DFT results

Within GGA-PBEsol, the band of the rock of CH3 bonded to C (mixed with the rock of CH2 bonded to C and N; N-C stretch of CH2 bonded to C and N; the highest in wavenumber of 7 such; one mode per cell) at the reacting site after the step O-H* + Hf(NEt2)4 → O-Hf(NEt2)3* + HNEt2 on (101)-oriented alpha-cristobalite SiO2 with 4.9 Q3 Si-OH surface sites per nm² (1.6 nm² cell) (remark: such values missed their lab check in r2SCAN+rVV10; the product may have lower forms) is found to have a harmonic frequency ω of 1180 1/cm.
AlHBr* → AlH* + Br* on the Al-terminated D0₂₃ ZrAl3(110) surface was studied in RPBE//rev-vdW-DF2 (remark: this method puts whole depositions too far uphill), where its reaction energy E_rxn, non-interacting separate adsorbates equals -0.03 eV.
Si3H8* → SiH3SiHSiH3* + H* on the Si-terminated CoSi2(111) surface with 3.6 CO/nm² preadsorbed (1.12 nm² cell) was studied in rev-vdW-DF2 (remark: this method missed its lab check on clean surfaces' barriers; an adsorbed state may be short-lived), where its reverse reaction barrier with respect to separately adsorbed products equals 1.16 eV.
Within HSE, a defect pair of vanadium on the Si site and Al on the Si site in 4H-SiC (in its lowest form at each charge) (remark: not checked against measurements) is found to have a (0/-1) thermodynamic transition level above the valence band edge of 1.55 eV, a d(E_T − E_V)/dp, 0/-1 level of 14 meV/GPa and a linear pressure coefficient of E_CBM − ε(0/-1) of -11 meV/GPa.
An In atom (neighbours O at 2.04, 2.05, 2.10, 2.16 and 2.35 Å; nearest metal In at 3.07 Å; 2.32 Å from the defect) at interstitial H (charge +1; as a hydroxyl; nearest metals In at 2.3 Å, Ga at 2.4 Å, Ga at 2.7 Å, In at 3.0 Å and In at 3.2 Å) in amorphous In-Ga mixed oxide with a molar In-to-Ga ratio of 2:1 was studied in HSE06 on r2SCAN geometries (remark: such values missed their lab check, which had only other elements; a learned potential made the glass), where its QCC C_Q for In-115 equals -262 MHz and its asymmetry parameter η of the electric field gradient tensor equals 0.81.
Within HSE06 on r2SCAN geometries, an O atom (bonded to 1 In and 3 Zn; 3.63 Å from the defect) at an O vacancy (charge +2; the missing O was bonded to 1 Ga and 2 Zn; nearest metals Zn at 2.2 Å, Ga at 2.7 Å, Zn at 2.8 Å, Zn at 3.0 Å and Ga at 3.5 Å) in InGaZnO4 (amorphous, quench rate = 3 K/ps) (remark: such values missed their lab check; a learned potential made the glass; includes a lasting rearrangement of the glass) is found to have a C_Q (e²qQ/h) of ¹⁷O of 2.46 MHz.
Within r2SCAN + Landauer transport, P-for-Ni substitution at the (111) twin boundary of MnP-structure NiSi (2.63 solute atoms per nm²) (remark: this method missed its lab check on pure metals' clean boundaries; may not be converged) is found to have a change in specific resistance relative to the clean grain boundary of 0.090 fΩ m², a resistance-area product of 1.64 fΩ m², a mean electron reflection probability of 50.1 % and a Landauer conductance per unit area of 0.3055 ×10¹⁵ S/m².
A defect pair of Y on the Hf site and C on the O site (Y_Hf–C_O) in ferroelectric orthorhombic HfO2 (in its lowest form at each charge) was studied in r²SCAN (remark: not checked against measurements), where its relaxation volume of the defect with charge 0 equals 9.6 Å3.
A Ga atom (bonded to 4 O; 3.50 Å from the defect) (the higher in coupling of 2 such) at an O vacancy holding two H (charge +2; as one H on metal and a hydroxyl; the missing O was bonded to 2 In and 1 Ga; nearest metals Ga at 1.9 Å, In at 2.7 Å, Ga at 3.0 Å, Ga at 3.2 Å and In at 3.4 Å) in amorphous In-Ga mixed oxide with a molar In-to-Ga ratio of 1:2 was studied in HSE06 on r2SCAN geometries (remark: such values missed their lab check; a learned potential made the glass), where its ⁷¹Ga C_Q equals 18.6 MHz.
the MoCl3–Cl bond-breaking step MoCl4* → MoCl3* + Cl* on Si-terminated t-MoSi2(112) with 6.5 CH3 nm⁻² preadsorbed (1.24 nm² cell) was studied in harmonic transition-state theory on RPBE//rev-vdW-DF2 (remark: the layer has a lower arrangement that the search missed; the surface itself rearranges; the layer rearranges into a higher form than its reference, and a lower one may exist; may include a further rebuilding of the surface; may be too fast, as any rise to the separated fragments isn't counted), where its log10 of the reactive sticking coefficient at 300 °C, neglecting site blocking by the layer equals -28.3.
the second transition state in the aqueous cleavage of the Si-O bond of Si(OH)3-OSO2OH (a cluster model of SiO2 in sulfuric acid) by HO2⁻ (keeping its O-O bond) (3 further explicit waters, etchant at 1 mol/L, associative path; at this point: 2 H transfers) was studied in B3LYP-D4/C-PCM, where its Si(central)–O(leaving) bond length equals 1.823 angstrom and its imaginary frequency magnitude equals 449 1/cm.
Within ωB97M-V/SMD//B3LYP-D4, the aqueous reaction H3PO4 + Ti(OH)(OSiH3)3 → Ti(OH)(OSiH3)2(OP(O)(OH)2) + SiH3(OH) (undissociated molecules at 1 mol/L in pure water, no explicit solvent) (remark: checked against only a few measurements) is found to have a ΔG at 25 °C of 6.8 kJ/mol and an electronic energy change of the reaction of -10.1 kJ/mol.
Within r²SCAN, an O atom (bonded to 1 In, 1 Ga and 2 Zn at 1.91 to 2.17 Å) in a-In–Ga–Zn–O with cation ratio In:Ga:Zn = 2:1:3 (defect-free, quenched sample 3) (remark: such values missed their lab check; a learned potential made the glass; the sign means little, as η is near 1) is found to have a C_Q (e²qQ/h) of ¹⁷O of -2.53 MHz and an asymmetry parameter η of the electric field gradient tensor of 0.95.
Within HSE06 at r2SCAN's lattice, a defect pair of La on the Hf site and F on the O site (La_Hf–F_O) in hafnon (HfSiO4) (charge 0, Cs symmetry) is found to have a d(F–Si) at the defect of 1.638 angstrom.
A surface N atom (bonded to 2 H, and to C of the adsorbate; accepting an H bond from N, donating an H bond to N; 0.9 Å above the adsorbate-free surface's top heavy atom) beside reacted CO (turned into CH2NO (with NH2 from the slab, on Ga)) on GaN (10-10) face with all top gallium sites singly occupied by NH2 and all top nitrogen sites singly occupied by hydrogen (coverage 1.01 per nm²) was studied in r2SCAN+rVV10 (remark: other products may be lower), where its shortest N-H bond distance equals 1.02 angstrom, its d_max(N–H) equals 1.03 angstrom, its N(surface)-C(adsorbate) bond distance equals 1.37 angstrom, its hydrogen-bond distance to the H of the donor N–H group equals 2.39 angstrom and its H-bond distance between its own H and the accepting N atom equals 2.01 angstrom.
Within ωB97M-V//ωB97X-D3(BJ), the metathesis reaction GeH4 + SiH2I2 → GeH3I + SiH3I in the gas phase (remark: not checked against measurements) is found to have an enthalpy of activation at 298 K (singlet pathway, from separated reactants) of 175.5 kJ/mol.
A C atom (in C4H10AlO; bonded to 3 H and Al) of the adsorbed product of the step AlMe2(OiPr) → AlMe(OiPr)* + Me* on clean Ir(111) (coverage 0.98 per nm²) was studied in RPBE ΔSCF on r2SCAN+rVV10 geometries (remark: its lab check passed, but had no case like this; the product may have lower forms), where its C 1s core-level binding energy relative to E_F (calibrated against one experimental peak) equals 283.16 eV.
Within rev-vdW-DF2, Al(acac)I adsorbed on Al-terminated Ni2Al3(10-11) (acac: acetylacetonate) (remark: this method missed its lab check) is found to have an energy of formation from Al(s), CH4(g), H2O(g), HI(g) and H2(g) of 0.09 eV.
Within r²SCAN, cubic SrTiO3 (Pm-3m) with Y on 6.25% of the Sr sites (1.0×10²¹ cm⁻³) (periodic array of neutral dopants, at the undoped r2SCAN lattice, no spin-orbit coupling) (remark: not checked against measurements; forms that distort the whole host were lower) is found to have a Fermi level referenced to the CBM in the charged, jellium-compensated undoped cell with as many conduction electrons of 0.153 eV.
A Zn interstitial (Zn_i) in beta-Ga2O3 (charge +2) was studied in HSE, where its Zn self-force constant along the softest principal axis equals 6.4 eV/Å², its Zn self-force constant in the principal direction of intermediate stiffness equals 15.9 eV/Å² and its on-site spring constant k_max of zinc in the direction of greatest stiffness equals 22.9 eV/Å².
Within r2SCAN ΔSCF on HSE06 geometries, an N atom (bonded to 3 Si at 1.77 to 1.81 Å; 1.5 Å from the defect's centre; 1.9 Å into the Si from the interface) at a Si vacancy (charge 0; 2.5 Å into the Si from the interface) in a stack of Si3N4 on Si(001) (remark: atoms' shifts narrowly missed their lab check; one small model of the interface; atoms move off their sites; includes this model's interface dipole) is found to have a N 1s CLS vs. mean BE inside defect-free a-Si3N4 of -0.25 eV.
Within r²SCAN, diffusion of the interstitial N along the coincidence interface of IrAl(110) with O-terminated α-quartz SiO2(0001) (matched at 10:6 surface cells, rotated by 0°, SiO2 strained by 1.4% and -0.6%) (remark: this method missed its lab check; an idealized interface) is found to have an E_seg relative to the same defect in bulk IrAl (negative = bound) of -3.56 eV.
Within r²SCAN, a defect pair of Ti on the Al site and Li on the Al site (Ti_Al–Li_Al) in wurtzite AlN (charge -1) (remark: such values missed their lab check, which had only other elements) is found to have a ΔE_B(Al 2p) relative to the perfect crystal (initial state, mean of 2 atoms 2.7 Å from the defect centre) of -0.64 eV, a ΔE_B(Al 2p) relative to the perfect crystal (initial state, mean of 2 atoms 3.4 Å from the defect centre) of -0.81 eV, an initial-state Al 2p core-level binding energy shift relative to the pristine crystal for an atom 3.7 Å from the defect center of -0.62 eV, a ΔE_B(Al 2p) relative to the perfect crystal (initial state, mean of 2 atoms 4.1 Å from the defect centre) of -0.82 eV and a ΔE_B(Al 2p) relative to the perfect crystal (initial state, mean of 2 atoms 4.3 Å from the defect centre) of -0.78 eV.
Within r2SCAN with half a core hole, an O atom (neighbours Ga at 1.83 Å (which has 4 O), Ga at 1.92 Å (4 O), Ga at 1.96 Å (3 O); 3.3 Å from the defect) at an O vacancy (charge 0; the missing O was bonded to 3 In and 1 Ga; nearest metals Ga at 1.6 Å, In at 2.1 Å, In at 2.6 Å, In at 2.6 Å and Ga at 3.6 Å) in amorphous In-Ga mixed oxide with a molar In-to-Ga ratio of 1:1 (1 eV broadening, energy scale calibrated to ZnO's measured peak) (remark: such values missed their lab check; a learned potential made the glass) is found to have a photon energy at which the O K-edge absorption cross section first reaches 0.25 Mb of 532.74 eV, an O K-edge XAS centroid (528–548 eV) of 538.94 eV and a photon energy at the only peak of the oxygen K-edge X-ray absorption spectrum of 537.8 eV.